crystal  symmetry  theory  calculated E_g^dir [eV]  calculated energy gap including spin-orbit interaction [eV]
InScLi2S4  P2/m  HSE  2.52  2.27